Simulation summary

We ran PBE on Co₂PBr (space group P-6m2) (-0.5% biaxial strain in the (0001) plane) and found that its avg. Fermi velocity vF is 2.089 10⁵ m/s, its strain-induced change in total energy is 0.518 meV atom⁻¹ and its direction-averaged in-plane stress σip (positive for tension) is -1.123 GPa.

When rhodium aluminide (space group P6₃/mmc) is calculated with LDA (remark: doubtful), the avg. Fermi velocity vF is 4.830 10⁵ m/s.

We ran PBE+D3(BJ) on GeSe2 (space group P-3m1) (remark: doubtful) and found that its avg. Fermi velocity vF is 3.307 10⁵ m/s.

When L12 PdCu₃ (+1% biaxial strain in the (001) plane) is calculated with LDA (remark: doubtful), the avg. Fermi velocity vF is 7.069 10⁵ m/s.